Q: What does r2SCAN with HSE06 band edges give for Fe incorporated on the Al sublattice (Fe_Al) in La3AlO6 in Cmc21, No. 36 (in the growth limit that most favours this defect) (remark: further charges may be stable; Its formation energy is below zero at every Fermi level, so either the crystal takes up this defect in bulk, or a competing phase that would limit it isn't listed)?
A: The formation energy at the VBM for charge state +3 is -3.48 eV, the formation energy at the VBM for charge state +2 is -2.90 eV, the formation energy at the VBM for charge state +1 is -1.69 eV and the formation energy at the VBM for charge state 0 is -0.19 eV.